Calculated properties

Within r²SCAN + Landauer transport, F solute at the bcc Mo Σ3 (110) twist boundary (interstitial dopant, areal concentration 1.19×10¹⁸ m⁻²) (remark: this method missed its lab check on pure metals' clean boundaries; may not be converged) is found to have a solute contribution to the specific grain boundary resistance of 0.132 fΩ m², a resistance-area product of 0.892 fΩ m², a mean probability of electron backscattering at the interface of 50.8 % and an area-normalised Landauer conductance, G/A of 0.5693 ×10¹⁵ S/m².

interstitial S at the asymmetric 70° grain boundary (10 -6 -4 1)/(8 -6 -2 -9) in hcp Ru (site ranked 40 of 76 from the most stable by a learned potential, 0.99 solute atoms per nm²) was studied in PBEsol + Landauer transport (remark: the same calculation in r2SCAN missed its lab check on pure metals' clean boundaries), where its solute contribution to the specific grain boundary resistance equals 0.092 fΩ m², its resistance-area product equals 0.855 fΩ m², its 1 − T̄ for electrons incident from the (10 -6 -4 1) grain (T̄ = mean transmission probability) equals 54.6 %, its 1 − T̄ for electrons incident from the (8 -6 -2 -9) grain (T̄ = mean transmission probability) equals 60.1 % and its area-normalised Landauer conductance, G/A equals 0.6704 ×10¹⁵ S/m².